We ran HSE12s on V_Ti⁰ (7-fold site) in Ni2 Sn1 Ti2 [P4_2/mnm] (40-atom supercell) and found that its density of states within about 0.4 eV of the Fermi level is 0.445 states/eV per atom. We ran HISS on Cl1 Pd6 Se7 [Pm] (dopants on mutually distant sites) and found that its density of states within about 0.4 eV of the Fermi level is 0.375 states/eV per atom. When NiAs-type SnCu [P63/mmc] is calculated with HISS, the density of states within about 0.4 eV of the Fermi level is 0.255 states/eV per atom. We ran HSE06 hybrid DFT on B4 Nb1 [C2/m] and found that its density of states within about 0.4 eV of the Fermi level is 0.239 states/eV per atom, its shear modulus (Hill average) is 209.3 GPa, its Young's modulus (Hill average) is 495.1 GPa, its Poisson's ratio (Hill average) is 0.183, its longitudinal speed of sound in a polycrystal is 10.36 km/s and its transverse speed of sound in a polycrystal is 6.451 km/s. We ran DFT (PBEsol) on Cr2 Pd3 Pt5 [Pm] (remark: not the ground state) and found that its density of states within about 0.4 eV of the Fermi level is 1.311 states/eV per atom, its spin polarisation near the Fermi level is 22.27 %, its shear modulus (Hill average) is 88.38 GPa, its Young's modulus (Hill average) is 228.2 GPa, its highest zone-centre vibration of the computed cell is 209.8 cm⁻¹ and its largest spin moment on one atom is 2.352 μB. When Mn_V in Ir1 V3 Zr2 [R-3m] (on 1 of 12 sublattice sites) is calculated with TM (remark: doubtful: the average over energy may be far from the value at the Fermi level itself, and can even change the other way), the density of states within about 0.4 eV of the Fermi level is 0.852 states/eV per atom. When O_i⁰ in ordered ScTe0.5S0.5 [P6_3/mmc] (32-atom supercell) is calculated with r2SCAN meta-GGA, the density of states within about 0.4 eV of the Fermi level is 0.413 states/eV per atom. When Ti5VGa6 [Immm] is calculated with BEEF-vdW, the density of states within about 0.4 eV of the Fermi level is 0.705 states/eV per atom. When N_C in C1 La2 Mg1 Mn1 [P4/mmm] (on 1 of 6 sublattice sites) is calculated with DFT (PBEsol), the density of states within about 0.4 eV of the Fermi level is 0.811 states/eV per atom, the spin polarisation near the Fermi level is -28.44 %, the net spin moment of the cell is 7.865 μB and the largest spin moment on one atom is 1.840 μB. When O6 Pd1 Pt1 Ru1 [P312] is calculated with SCAN, the density of states within about 0.4 eV of the Fermi level is 0.323 states/eV per atom, the spin polarisation near the Fermi level is -95.14 % and the largest spin moment on one atom is 1.420 μB. We ran DFT (PBEsol) on a neutral In vacancy in Pd9CuIn2 [P4/mmm] (24-atom cell) and found that its density of states within about 0.4 eV of the Fermi level is 0.940 states/eV per atom. We ran WC on Va_Sr⁰ (site 2 of 2) in Mo1 O8 Sr4 V1 [Cmmm] (28-atom supercell) and found that its density of states within about 0.4 eV of the Fermi level is 0.319 states/eV per atom and its largest spin moment on one atom is 0.802 μB. We ran r2SCAN meta-GGA on Ag8Zn2Ga [C2/m] and found that its density of states within about 0.4 eV of the Fermi level is 0.262 states/eV per atom. We ran r2SCAN meta-GGA on TiMoSe4 [Cm] and found that its density of states within about 0.4 eV of the Fermi level is 0.559 states/eV per atom. When Hf3 Ni2 Ru4 Sc3 [I4/mmm] is calculated with HSE06 hybrid DFT, the density of states within about 0.4 eV of the Fermi level is 0.275 states/eV per atom and the energy of mixing from Sc3Ru2Ni and Hf3Ru2Ni in the P4/mmm structure is -67.12 meV/atom. When a neutral Sc-on-Se antisite (site 2 of 3) in Sc6Se5S [C2/m] (36-atom cell) is calculated with r2SCAN meta-GGA, the density of states within about 0.4 eV of the Fermi level is 0.528 states/eV per atom. We ran OFR2 on Nb_Hf (13-fold site) in Hf4 Rh1 Zn1 [P4/mmm] (on 1 of 16 sublattice sites) and found that its density of states within about 0.4 eV of the Fermi level is 0.647 states/eV per atom. When Cr1 Pd6 Sn1 [P4/mmm] is calculated with BEEF-vdW, the density of states within about 0.4 eV of the Fermi level is 0.942 states/eV per atom, the spin polarisation near the Fermi level is 43.41 % and the largest spin moment on one atom is 3.167 μB. We ran DFT-LDA on Ag1 F6 Te1 [Fm-3m] and found that its density of states within about 0.4 eV of the Fermi level is 0.164 states/eV per atom. When V_Ag⁰ in Ag2 Au1 In1 [I4/mmm] (36-atom supercell) is calculated with DFT (PBEsol), the density of states within about 0.4 eV of the Fermi level is 0.296 states/eV per atom. When As substituting for P (3-fold site) in Mg3Cu2Zn2P4 [P-3m1] (1 in 12) is calculated with r2SCAN+SOC, the density of states within about 0.4 eV of the Fermi level is 0.050 states/eV per atom. When Rh_Ge in hexagonal Mn3Ge [P6_3/mmc] (on 1 of 6 sublattice sites) is calculated with DFT (PBEsol), the density of states within about 0.4 eV of the Fermi level is 1.231 states/eV per atom, the spin polarisation near the Fermi level is 34.00 %, the net spin moment of the cell is 18.86 μB and the largest spin moment on one atom is 1.535 μB. We ran r2SCAN meta-GGA on Ta3Pd2 [I4/mmm] and found that its density of states within about 0.4 eV of the Fermi level is 0.694 states/eV per atom. When a neutral Ga-on-La antisite in La2Pd4GaAs3 [P-4m2] (30-atom cell) is calculated with HSE06 hybrid DFT, the density of states within about 0.4 eV of the Fermi level is 0.382 states/eV per atom.